DFT results

- tetragonal intermetallic ZrHfAg (P4/nmm): PBEsol density of states within about 0.2 eV of the Fermi level 0.947 states/eV per atom, shear modulus (Hill average) 43.96 GPa, Young's modulus (Hill average) 116.3 GPa, elastic constant C11 167.4 GPa, elastic constant C12 63.30 GPa, elastic constant C13 94.37 GPa
- cubic intermetallic ZrIrAgIn (F-43m), with the lattice vectors of ZrIrCuIn: r²SCAN density of states within about 0.2 eV of the Fermi level 0.656 states/eV per atom, mean Fermi velocity 4.017 10⁵ m/s
- cubic intermetallic PdAuIn2 (Fm-3m), with the lattice vectors of PdNiIn2: LDA density of states within about 0.2 eV of the Fermi level 0.213 states/eV per atom, mean Fermi velocity 12.58 10⁵ m/s
- tetragonal intermetallic LaAu2ZnGa (I-4m2): r²SCAN density of states within about 0.2 eV of the Fermi level 0.605 states/eV per atom, Drude plasma energy (mean over directions) 5.240 eV, Drude plasma energy (in the basal plane) 5.717 eV, Drude plasma energy (along c) 4.125 eV, resistivity times mean free path, ρλ (mean over directions) 11.40 10⁻¹⁶ Ω m², resistivity times mean free path, ρλ (in the basal plane) 9.354 10⁻¹⁶ Ω m²
- orthorhombic ZrMo2Si6 (zirconium molybdenum silicide) (C222): MS1 (remark: doubtful: the average over energy may be far from the value at the Fermi level itself, and can even change the other way) density of states within about 0.2 eV of the Fermi level 0.246 states/eV per atom
- rhombohedral intermetallic Ba2AuCu (R3m), uniaxial strain ∥ [1-100]: -2.4%: HSE06 density of states within about 0.2 eV of the Fermi level 0.516 states/eV per atom, mean Fermi velocity 3.773 10⁵ m/s, energy relative to the unstrained cell 2.587 meV/atom, uniaxial stress, positive in tension -0.823 GPa
- tetragonal BaPdZn2Si (barium palladium zinc silicide) (I4mm), [110], [001] shear strain component = +4.5%: PBEsol density of states within about 0.2 eV of the Fermi level 0.455 states/eV per atom, energy relative to the unstrained cell 4.459 meV/atom, shear stress 1.623 GPa
- TiAgB (Cmcm), +2.4% biaxial strain in the (100) plane: PBEsol density of states within about 0.2 eV of the Fermi level 0.444 states/eV per atom, energy relative to the unstrained cell 10.78 meV/atom, mean in-plane stress, positive in tension 5.721 GPa